First-principles data

Q: What does B3LYP-D4/C-PCM with 12 explicit outer waters give for the neutral complex [MnO₂(OH)₂] in water (tetrahedral, doublet)?
A: The average manganese–oxo bond length is 1.572 angstrom, the mean Mn–O(hydroxido) bond length is 1.726 angstrom, the avg. no. of H-bonds donated to outer H₂O is 2 and the average number of hydrogen bonds accepted from outer-sphere water molecules is 3.